Crystal	System	Theory	Remark	Eigenvalue of A(²⁹Si) closest to zero [MHz]	²⁹Si A-tensor principal component of second-largest magnitude [MHz]	Silicon-29 hyperfine interaction along the principal axis of strongest coupling [MHz]
Si	defect pair of a substitutional zinc dopant and an iron interstitial defect, charge -1, spin 3/2, about C3v symmetry, nucleus: Si with 4 Si at 2.35 to 2.36 Å, 4.61 Å from the atom with the most spin, mean of 3 alike	HSE06	the isotropic part lacks core polarization	-2.36	-2.49	-3.53